DFT results

* Au3Bi2PS6 (P-3m1), on the lattice of Ag3Bi2PS6: PBE (remark: doubtful) density of states within about 0.4 eV of the Fermi level 0.256 states/eV per atom
* orthorhombic Mo$_{2}$C: PBE density of states within about 0.4 eV of the Fermi level 0.589 states/eV per atom
* trigonal Cu$_{6}$TeSe$_{5}$ (P3m1): LDA density of states within about 0.4 eV of the Fermi level 0.352 states/eV per atom
* orthorhombic W$_{3}$Mo$_{5}$N$_{8}$ (Pmm2), Pmm2 ordering, 56% unlike pairs: r2SCAN density of states within about 0.4 eV of the Fermi level 0.354 states/eV per atom, energy relative to the Pm order 0.080 meV/atom
* tetragonal Fe$_{8}$Co$_{7}$Ni (P4/mmm), pressure: 3 GPa: PBE (remark: doubtful) density of states within about 0.4 eV of the Fermi level 0.813 states/eV per atom, spin polarisation near the Fermi level -60.16 %
* Mn3SeO6 (R-3), on the lattice of Mn3TeO6: PBE density of states within about 0.4 eV of the Fermi level 0.281 states/eV per atom, spin polarisation near the Fermi level 95.40 %, largest spin moment on one atom 4.056 μB
* monoclinic W$_{2}$Nb$_{2}$STe$_{7}$ (Cm): r2SCAN (remark: doubtful) density of states within about 0.4 eV of the Fermi level 0.474 states/eV per atom
* tetragonal Co$_{3}$Ni$_{2}$Si$_{10}$ (I4/mmm): WC density of states within about 0.4 eV of the Fermi level 0.216 states/eV per atom
* tetragonal Sb$_{2}$Sr$_{2}$CaZn$_{2}$O$_{8}$ (I4/mmm): LDA+U density of states within about 0.4 eV of the Fermi level 0.174 states/eV per atom
* monoclinic ZrTa$_{2}$Nb$_{3}$N$_{6}$ (C2/m), pressure: 8 GPa: PBEsol density of states within about 0.4 eV of the Fermi level 0.394 states/eV per atom
* trigonal WMoN$_{2}$ (P3m1), +1.5% biaxial (0001) strain at constant perpendicular cell length: r2SCAN density of states within about 0.4 eV of the Fermi level 0.385 states/eV per atom
* orthorhombic VNb$_{2}$TaO$_{8}$ (Cmm2), (001)-plane biaxial strain: -1.5%: PBEsol density of states within about 0.4 eV of the Fermi level 0.493 states/eV per atom, spin polarisation near the Fermi level 30.21 %, largest spin moment on one atom 1.971 μB, energy relative to the unstrained cell 5.710 meV/atom, mean in-plane stress, positive in tension -5.065 GPa
* rhombohedral HfNb$_{3}$O$_{8}$ (R$\bar{3}$m): PBEsol density of states within about 0.4 eV of the Fermi level 0.559 states/eV per atom
* Sn2S2SeTe (P3m1): LDA density of states within about 0.4 eV of the Fermi level 0.285 states/eV per atom
* CoNi4Si10 (Immm): PBEsol density of states within about 0.4 eV of the Fermi level 0.238 states/eV per atom
* trigonal CuZn$_{5}$O$_{6}$ (P3m1): vdW-DF-C09 (remark: doubtful) density of states within about 0.4 eV of the Fermi level 0.251 states/eV per atom
* gamma-Fe$_{2}$SiO$_{4}$: AM05 density of states within about 0.4 eV of the Fermi level 0.412 states/eV per atom, spin polarisation near the Fermi level -99.68 %, largest spin moment on one atom 3.582 μB [observed: Fe2SiO4 (fayalite, Pnma): ordered moment = 4 μB (for Fe, 10 K, M2 site, neutron diffraction)]
* Fe6PtPd5 (P4/mmm), -0.8% uniaxial strain along [100]: PBE density of states within about 0.4 eV of the Fermi level 0.763 states/eV per atom, spin polarisation near the Fermi level -56.92 %, largest spin moment on one atom 2.938 μB, uniaxial stress, positive in tension -2.191 GPa
* hexagonal NbSSe (P$\bar{6}$m2), (0001)-plane biaxial strain: +0.75%: GFN1-xTB (tight binding) density of states within about 0.4 eV of the Fermi level 1.055 states/eV per atom, energy relative to the unstrained cell 0.878 meV/atom, mean in-plane stress, positive in tension 0.816 GPa
* orthorhombic TiRuIr$_{2}$O$_{8}$ (Cmm2): PBE density of states within about 0.4 eV of the Fermi level 0.499 states/eV per atom
* monoclinic Ga$_{4}$Al$_{2}$Sb$_{2}$PN$_{3}$ (Pm), +2.4% [001] uniaxial strain: LDA density of states within about 0.4 eV of the Fermi level 0.225 states/eV per atom
* trigonal HfVSe$_{4}$ (P$\bar{3}$m1), (0001)-plane biaxial strain: -2%: PBE density of states within about 0.4 eV of the Fermi level 0.439 states/eV per atom, spin polarisation near the Fermi level 53.01 %, largest spin moment on one atom 1.469 μB
* orthorhombic MnFe$_{2}$Pt$_{4}$Ni$_{5}$ (Pmmm): LDA density of states within about 0.4 eV of the Fermi level 0.961 states/eV per atom, spin polarisation near the Fermi level -24.48 %, largest spin moment on one atom 3.201 μB
* Pt7Si4 (Imm2): optB88-vdW density of states within about 0.4 eV of the Fermi level 0.347 states/eV per atom